Calculated properties

When SrGaTaO5 [C2/c] (+1.5% uniaxial strain along [010], other dimensions held) is calculated with PET-OMat-S (machine-learned potential), the energy relative to the unstrained cell is 2.307 meV/atom and the uniaxial stress, positive in tension is 3.476 GPa.
We ran r²SCAN on SrCaPt6Al4 [P6/mmm] (on the lattice of SrCaPt6Ga4) and found that its mean distance to the nearest neighbour is 2.669 Å and its mean distance from the Al site to its 6 nearest neighbours is 2.557 Å.
When CsK5As2 [P3m1] is calculated with PET-OMAD-S (machine-learned potential) (remark: without LO-TO splitting), the highest zone-center phonon frequency is 136 cm⁻¹.
We ran rVV10 on gray As [R3̄m, rhombohedral] (+2% uniaxial strain along [1-100], other dimensions held) and found that its energy relative to the unstrained cell is 3.496 meV/atom and its uniaxial stress, positive in tension is 2.363 GPa.
We ran HSE03 on RuCo₂NiAl₄ [P4/mmm, tetragonal] (-2.4% biaxial strain in the (100) plane) and found that its density of states within about 0.2 eV of the Fermi level is 0.242 states/eV per atom, its spin polarisation near the Fermi level is 6.35 % and its largest spin moment on one atom is 1.214 μB.
When La₂Fe₂CoPtB₄ [C222, orthorhombic] (-1.5% uniaxial strain along [001]) is calculated with HSE06, the density of states within about 0.2 eV of the Fermi level is 0.271 states/eV per atom, the energy relative to the unstrained cell is 3.309 meV/atom and the uniaxial stress, positive in tension is -5.106 GPa.
We ran N12 on VCuGa₂ [P4/mmm, tetragonal] and found that its density of states within about 0.2 eV of the Fermi level is 0.345 states/eV per atom, its mean Fermi velocity is 4.243 10⁵ m/s, its shear modulus (Hill average) is 78.23 GPa, its Young's modulus (Hill average) is 199.0 GPa, its elastic constant C11 is 233.4 GPa and its elastic constant C12 is 96.19 GPa.
We ran WC on BaRh₃Sn₂ [P6/mmm, hexagonal] and found that its theoretical band gap is 0.00 eV.
We ran SOGGA11 on YNiCuZn [R3m, rhombohedral] (-1% uniaxial strain along [11-20]) and found that its volume is 18.5 Å³ per atom.
When Cd₃In [Pm3̄m, cubic] (+0.8% biaxial strain in the (001) plane) is calculated with r2SCAN-L, the volume is 23.4 Å³ per atom.
When ZrMnPt₂ [I4̄m2, tetragonal] (spins 120° spiral) is calculated with GGA-PBEsol, the density of states within about 0.4 eV of the Fermi level is 0.640 states/eV per atom, the largest spin moment on one atom is 3.334 μB and the energy relative to the parallel start is 87.07 meV per Mn atom.
When ordered Cd₀.₂₅Zn₀.₇₅O [Cm, monoclinic] is calculated with LAK, the hole mass (harmonic mean over directions) is 0.564 m_e.